First-principles data

[Boltzmann transport with scattering in proportion to the density of states (r2SCAN's bands fitted to HSE06's, with spin-orbit coupling)] tetragonal BCuS2 (#122), temperature: 600, bands: hse06, doping: 21: Seebeck coefficient at 600 K and an electron concentration of 10²¹ cm⁻³ with a scattering rate proportional to the density of states = -23 μV K⁻¹, thermopower at 600 K for hole doping of 10²¹ cm⁻³ in the DOS scattering model = 36 μV K⁻¹
[optB86b-vdW] Zn2PN3 (Cmc21): magnetic moment per atom = 0.0 μB/atom
[r²SCAN] orthorhombic SmZn2 (#74): intrinsic resistivity at 300 K = 57 μΩ·cm
[isotropic Eliashberg theory in r2SCAN] orthorhombic platinum digermanide (PtGe2) (#58): superconducting transition temperature from isotropic Eliashberg theory = 0.5 K
[HSE06] tetragonal AgLaOTe (#129): calculated minimum vertical gap between the valence and conduction bands = 2.39 eV, density = 7.25 g cm⁻³, decomposition energy ΔEd (compound minus competing phases) = -12 meV/atom
[r²SCAN] K2NaTiOF5 (I4mm): density = 3.01 g cm⁻³, decomposition energy ΔEd (compound minus competing phases) = -4 meV/atom, cohesive energy Ec = 4.78 eV/atom
[r²SCAN] orthorhombic Cu3TiZn (#63), (151) facet: surface energy per unit area = 1.8 J/m²
[r2SCAN+U] NaV3O7 (C2): magnetic moment per atom = 0.2 μB/atom
[r2SCAN+U+rVV10] CsTlMnCl4 (P21/m): density = 4.14 g cm⁻³, decomposition energy ΔEd (compound minus competing phases) = 54 meV/atom
[r2SCAN+U] rhombohedral BaBi3Fe3O12Ti (#146), (10-17) facet: surface energy per unit area = 1.0 J/m²
[r²SCAN] monoclinic MnRhSb6 (#12): volume = 26 Å^3/atom
[r²SCAN] rhombohedral La3O6Sc (#148): volume = 17 Å^3/atom